Calculated properties

hydrolysis of SiF₃–OSi(OH)₃ (a cluster mimicking SiO₂) at the Si–O bond promoted by H₂SO₄(aq), associative mechanism, 3 additional explicit waters, preformed etchant complex at 1 mol/L by r2SCAN-D4/SMD//B3LYP-D4 (remark: this method missed its lab check) => Gibbs energy of the product complex relative to the separated reactants (25 °C) 30.1 kJ/mol
hafnon (hafnium orthosilicate), chlorine interstitial (Clᵢ) by DD-RSH-CAM (remark: the guest may have taken a host atom's site; this charge state isn't settled) => distance from the Cl atom to its nearest neighbour, Hf (charge -3) 2.39 Å
(111) surface of silicon with one F atop every top-layer Si atom, etch step (*Si)2SiF2 + HF(g) → (*Si)SiF3 + *SiH (HF breaking the Si-Si back bond; once the site has reacted with 1 F2), cell area 1.15 nm² by r2SCAN+rVV10 (remark: an adsorbed atom starts beneath the surface) => zero-point correction to the activation barrier (from the adsorbed state) -0.10 eV, zero-point correction to the transition-state energy (relative to the separated reactants) -0.04 eV, zero-point correction to the adsorption energy before reaction 0.06 eV
gas-phase reaction GaMe2(OMe) → GaHMe2 + HCHO by transition-state theory on CCSD(T)//PBE0-D3(BJ) (remark: not checked against measurements; the saddle lies below the separated products) => log10 of the high-pressure rate constant in s⁻¹ (200 °C) -4.2, log10 of the high-pressure rate constant in s⁻¹ (300 °C) -1.2, log10 of the high-pressure rate constant in s⁻¹ (400 °C) 0.9
reaction AlCpI2* → AlCpI* + I* on Al-terminated Al3Ta(110) by rev-vdW-DF2 (remark: this method missed its lab check; the top lies below the separated reactants or products) => activation barrier from the adsorbed reactant 0.25 eV, energy of the transition state relative to the gas-phase reactant -2.35 eV
breakdown of CHCHC* into CHC* and CH* on an Rh(111) surface carrying a preadsorbed I layer of 4.0 atoms per nm², A = 1.01 nm² by harmonic transition-state theory on optB88-vdW//rev-vdW-DF2 (remark: the same calculation in rev-vdW-DF2 missed its lab check on clean surfaces' barriers) => log10 of the forward rate constant in s⁻¹ (200 °C) 0.8, log10 of the forward rate constant in s⁻¹ (300 °C) 3.0, log10 of the forward rate constant in s⁻¹ (400 °C) 4.6, log10 of the backward rate constant in s⁻¹ (300 °C, per site at unit coverages) 5.3
Cu₂O(100) with a bridging OH density of 5.6 nm⁻², as a model of the native oxide on Cu, reaction [C2H3O2]* + MoCl5 → Cl* + [C2H3O2]MoCl4* at a full inhibitor layer of acetic acid (bound by AcOH + OH* → C2H3O2* + H2O; 5.6 per nm²), less one molecule per cell,, supercell area of 1.43 nm² by rev-vdW-DF2//r2SCAN+rVV10 (remark: not checked against measurements; from a constrained structure, not a true saddle; the constraint may raise the top) => transition-state energy (relative to the separated reactants) -0.32 eV, activation barrier (from the adsorbed state) 0.44 eV
zincblende GeSi (space group F4̄3m), substitutional tungsten on the germanium site (W_{Ge}), ordered configuration, charge state 0, spin S = 2/2, n_def = 1 × 10²⁰ cm⁻³ by r2SCAN + T-matrix and Boltzmann transport (remark: this method missed its lab check; leaves out scattering by the defect's spin or reorientation; the real, disordered material conducts heat much less well) => lattice thermal conductivity at 300 K (with only the defect's mass change) 48.9 W/(m K), lattice thermal conductivity at 300 K (with only the defect's force-constant change) 65.9 W/(m K)
gas-phase reaction SiMe3(OEt) → SiMe3(OH) + C2H4 by transition-state theory on r2SCAN-D4//PBE0-D3(BJ) (remark: not checked against measurements) => log10 of the high-pressure rate constant in s⁻¹ (200 °C) -14.2, log10 of the high-pressure rate constant in s⁻¹ (300 °C) -9.3, log10 of the high-pressure rate constant in s⁻¹ (400 °C) -5.8
adsorbate-free Mo(110), Si atom (in ClSi; bonded to Cl, and to 4 Mo of the surface; one of 2 alike) of reacted Si2Cl6 (split into 2 × ClSi (on Mo) and 4 × Cl (on Mo)), surface concentration Γ = 0.89 nm⁻² by r2SCAN on r2SCAN+rVV10 geometries (remark: other products may be lower) => Bader charge of Si (ground state) 0.47 e, Bader charge of Si (with the core hole, counting its charge) -0.13 e, adsorbate's gain of Bader electrons with the core hole (which overstates the charge transfer) 1.35, range of the initial-state Si 2p3/2 shifts over the like atoms (highest less lowest) 0.10 eV
the reactant complex of the gas-phase reaction HfCpCl3 + SiF(OH)(OSiH3)2 → Hf(OSiF(OSiH3)2)CpCl2 + HCl, singlet; second reactant: a molecular model of a silanol beside a fluoride; surface modeled: silica by ωB97X-D3(BJ) => Hf-Cl distance (bond that the reaction breaks) 2.43 Å, Hf-Cl Mayer bond order (bond that the reaction breaks) 0.91, H-O distance (bond that the reaction breaks) 0.97 Å, H-O Mayer bond order (bond that the reaction breaks) 0.86, Hf-O distance (bond that the reaction forms) 2.31 Å, Hf-O Mayer bond order (bond that the reaction forms) 0.35
GaN(10-10), with one NH2 on each top Ga and one H on each top N, surface Ga atom (bonded to 4 N; 2.7 Å below the surface's top heavy atom; one of 6 alike) by r2SCAN on r2SCAN+rVV10 geometries => Bader charge of Ga (ground state) 1.63 e, Bader charge of Ga (with the core hole, counting its charge) 1.96 e
isolated Ga⁰–Tc⁰ atom pair, lowest electronic state found, interaction energy divided by the bare nuclear Coulomb repulsion by scalar-relativistic r2SCAN (remark: not checked against measurements; r2SCAN's free Tc atom has a configuration that isn't the lowest in CCSD(T)) => screening function (1.6 Å apart) 0.000680, screening function (1.8 Å apart) 0.000139, screening function (2 Å apart) -0.000125, screening function (2.2 Å apart) -0.000235
PH₂_ads → PH_ads + H_ads on silicon-terminated tetragonal MoSi₂(112) by rev-vdW-DF2 (remark: this method missed its lab check) => activation barrier from the adsorbed reactant 0.56 eV
the reaction Ni(tmeda)Cl2* + Si* → Ni(tmeda)Cl* + SiCl* on Si-terminated NiSi2(111), tmeda: tetramethylethylenediamine by rev-vdW-DF2 (remark: further bonds break past the saddle) => Ni-Cl distance in the transition state (breaking bond) 2.39 Å, Cl-Si distance in the transition state (forming bond) 2.28 Å, magnitude of the transition state's imaginary frequency (rigid slab) 41 cm-1, net Bader charge on the adsorbate in the transition state -0.10 e, zero-point correction to the forward barrier -0.02 eV
a free-standing (111) film of 5 cation layers cut from polar orthorhombic (Pca21) Hf0.5Zr0.5O2, polar axis c, Hf and Zr in alternate planes, at +1.5% biaxial strain, bare by LDA on r2SCAN+rVV10 geometries (remark: not checked against measurements) => energy of the equally strained crystal that it was cut from relative to the bulk monoclinic (P21/c) phase without strain 79.2 meV per cation, vacuum level at the polarization's positive face minus that at its negative face -1.16 eV
(101) face of low cristobalite (SiO₂) carrying 4.9 NH₂ per nm², reaction N-H* + Sn(NMe2)4 → N-Sn(NMe2)3* + HNMe2 (first ligand exchange), surface supercell of 1.63 nm² by transition-state theory on HSE06-D3(BJ)//r2SCAN+rVV10 (remark: r2SCAN+rVV10 missed its lab check on barriers; the surface is metastable, as it has a lower form) => log10 of the rate constant of crossing the barrier in s⁻¹ (from the adsorbed state, 100 °C) 4.1, log10 of the rate constant of crossing the barrier in s⁻¹ (from the adsorbed state, 200 °C) 5.9, log10 of the rate constant of crossing the barrier in s⁻¹ (from the adsorbed state, 300 °C) 7.1, log10 of the rate constant of crossing the barrier in s⁻¹ (from the adsorbed state, 400 °C) 7.9
isolated Cu⁰–Pb⁰ atom pair, head-on approach along the lowest potential curve found, at the stated c.m. energy by scalar-relativistic LDA (remark: not checked against measurements; lacks spin-orbit coupling, which matters here) => distance of closest approach (at 1 eV) 1.845 Å, distance of closest approach (at 3 eV) 1.764 Å, distance of closest approach (at 10 eV) 1.603 Å, distance of closest approach (at 30 eV) 1.396 Å, distance of closest approach (at 100 eV) 1.143 Å, distance of closest approach (at 300 eV) 0.908 Å
amorphous 4:1:1 indium-gallium-zinc oxide, Ga atom (neighbours O at 1.88, 1.90, 1.92 and 1.96 Å; H at 1.79 Å; nearest metal In at 3.11 Å; 1.79 Å from the defect) at an O vacancy holding one H (charge +1; as H on metal; the missing O was bonded to 2 In, 1 Ga and 1 Zn; nearest metals Ga at 2.0 Å, Zn at 2.2 Å, In at 2.4 Å, In at 2.6 Å and In at 2.8 Å) by LAK ΔSCF on r2SCAN geometries (remark: not checked against measurements; a learned potential made the glass; without the cell's charged background, about 0.2 eV higher per unit of positive charge) => core-level Ga 2p binding-energy shift (relative to its element's mean in the defect-free film) -0.03 eV
Si-for-Zn substitution at the (213̄0) 180° domain wall of wurtzite-structure ZnO, an IDB* broken by a kink at every 2.5 cells, which steps forward by shifting these kinks along, carrying one defect of charge +2 on every 89 Å² of wall by r2SCAN+rVV10 (remark: not checked against measurements; uncorrected for its images' field, which can attract the wall) => barrier for the wall to step through the defect (easier direction) 0.879 eV, barrier for the wall to step through the defect (harder direction) 0.889 eV, highest overall climb for the wall to pass the defect (easier direction) 0.879 eV, highest overall climb for the wall to pass the defect (harder direction) 1.007 eV
the gas-phase dissociation InH2(OMe) → InH2 + OCH3 by r2SCAN-D4//ωB97X-D3(BJ) (remark: not checked against measurements) => bond dissociation energy at 0 K 3.11 eV
freestanding rutile-type TiO₂ (P42/mnm) nanosheet with (101) faces and a thickness of 7 cation layers, nothing adsorbed on either face by one-shot HSE06 on r2SCAN+rVV10 orbitals and geometries (remark: this method missed its lab check; the k-mesh can miss a band edge) => ionisation energy (from the bulk band edge, mean of both faces) 7.58 eV
amorphous In-Zn oxide (In:Zn = 1:2), metal with a share of the trapped electrons at an O vacancy holding one H (charge -1; with two electrons trapped on metals) by LAK ΔSCF on r2SCAN geometries (remark: not checked against measurements; a learned potential made the glass; most sites may ionize in a larger cell; most sites are probably less stable than at charge +1) => scatter (1σ) of the core-level In 3d binding-energy shift (over 7 sites where that is In) 0.22 eV
bare, unpassivated NiSi(010) (space group No. 62, Pnma setting, b shortest), C atom (bonded to 2 H, C and Ga; one of 2 alike) of intact adsorbed GaEt3, surface concentration Γ = 0.89 nm⁻² by RPBE ΔSCF on r2SCAN+rVV10 geometries (remark: not checked against measurements; the thin slab distorts; the surface is metastable, as it has a lower form; partly dissociated, with a bond stretched by over 18%; at best metastable, as a reacted form is lower) => core-level C 1s binding-energy shift (relative to C bonded to 2 H, C and Ga in gaseous GaEt3, after adding the adsorbate-free surface's work function) -1.45 eV
4H-SiC(0001̄), otherwise H-terminated, reaction PH2* → PH* + H* (decomposition of an adsorbed fragment; the group's H moves to a surface C atom that is two bonds from its site) at two neighbouring top atoms (C-PH2 and bare C), surface supercell of 0.98 nm² by transition-state theory on r2SCAN+rVV10 (remark: this method missed its lab check on barriers) => log10 of the rate constant of crossing the barrier in s⁻¹ (1100 °C) 11.1, log10 of the rate constant of crossing the barrier in s⁻¹ (1350 °C) 11.4, log10 of the rate constant of crossing the barrier in s⁻¹ (1600 °C) 11.6
RuO4 adsorbed on bare θ-TaN(0001), ending in Ta, coverage 1.12 per nm², reacted: split into Ru (on Ta) and 4 × O (on Ta), 4 Ru-O bonds opened by vdW-DF2 (remark: the same calculation in r2SCAN+rVV10 missed its lab check; the surface is metastable, as it has a lower form; other products may be lower) => reactive adsorption energy from the gas (negative if exothermic) -18.24 eV
a-InGaZnO₄ (cooling rate 3 K/ps), In atom (bonded to 6 O; 2.91 Å from the defect) at interstitial H (charge -1; as a hydroxyl; nearest metals Ga at 2.4 Å, In at 2.7 Å, Ga at 2.7 Å, In at 2.9 Å and Ga at 3.2 Å) by r2SCAN (remark: not checked against measurements; a learned potential made the glass; it may ionize in a larger cell; metals trap two of the electrons, and in HSE06 such forms are almost never as stable as charge +1; without the cell's charged background, about 0.2 eV higher per unit of positive charge; with the core hole its sign may differ) => initial-state In 1s binding-energy shift (relative to its element's mean in the defect-free film) -0.13 eV, initial-state In 1s binding-energy shift (relative to the same atom without the defect) 0.22 eV
CH3C(CH2)OH adsorbed on Co/Si-terminated CoSi2(110) by rev-vdW-DF2 (remark: this method missed its lab check) => adsorption energy (negative if bound) -1.28 eV, formation energy (against CH4(g), H2O(g) and H2(g)) 2.07 eV
amorphous Ga-Zn oxide (Ga:Zn = 1:5), 12 Ga atoms, defect-free, quenched sample 2 by r2SCAN with semicore states (remark: such values missed their lab check; a learned potential made the glass) => mean size of the quadrupole coupling C_Q of ⁷¹Ga (over all) 19.6 MHz
amorphous 2:2:1 indium-gallium-zinc oxide, O atom (bonded to 1 Ga and 2 Zn at 1.86 to 2.02 Å), defect-free, melt-quenched sample 8 by LAK on r2SCAN geometries (remark: such values missed their lab check; a learned potential made the glass) => quadrupole coupling C_Q of ¹⁷O -2.42 MHz
second intermediate in the cleavage of the Si–Ge bond of the SiGe cluster model Si(GeH₃)F₂-GeH₃ by HF₂⁻ in aqueous solution, 3 further explicit waters, etchant at 1 mol/L, associative path; at this point: adduct by B3LYP-D4/C-PCM => Si-Ge distance (bond to the leaving group) 2.480 Å
wurtzite AlN with 33.3% Gd on the cation sublattice, zero pressure, one Al₃₂Gd₁₆N₄₈ SQS by PBEsol (remark: not checked against measurements) => lattice constant a 3.354 Å, lattice constant c 5.221 Å